Simulation summary

PBEsol, with HSE06's band energies predicts that 3R-zirconium(II) chloride has an in-plane (basal) mobility of electrons in a uniaxial crystal of 100 cm² V⁻¹ s⁻¹ and an electron mobility weighted by the density-of-states effective mass to the power 3/2 of 250 cm² V⁻¹ s⁻¹.